Simulation summary

Formula; Symmetry; lab value; Theory; Bulk modulus B0 [GPa]
MgLa2S3; P-3m1, No. 164; -; r²SCAN+rVV10; 80
TbNdCa3Te2Se3; R3m, No. 160; -; r²SCAN+rVV10; 58
MoCr3O6; R3, No. 146; -; r2SCAN; 222
VNi13O16; P4/mmm, No. 123; -; r²SCAN+U; 181
andalusite (Al2SiO5); -; bulk modulus = 162 GPa (andalusite, single crystal, 298 K, adiabatic); r2SCAN; 159
GaRhV6; Pm-3, No. 200; -; r2SCAN; 209
Na3CaFe2(PO4)3; C2/c; -; r²SCAN+U; 88
Bi4MgS7; P-3m1; -; r²SCAN+rVV10; 38
Cs3WSbTe3; Pnma; -; r²SCAN+rVV10; 13
ScCu2YTe4; P2/m, No. 10; -; r²SCAN+rVV10; 50
lithium disilicate (Li2Si2O5); Imm2, No. 44; -; r2SCAN; 73
K2Ge2O3; I2_13, No. 199; -; r2SCAN; 35
MoTc4BeSi2; I4/mcm; -; r2SCAN; 269
Ag6Ge4Si6P12S; I-43m, No. 217; -; r2SCAN; 76
thallium molybdate (Tl2MoO4); C2, No. 5; -; r²SCAN+U; 22
Al2Fe3B2; Cmmm, No. 65; -; r2SCAN; 174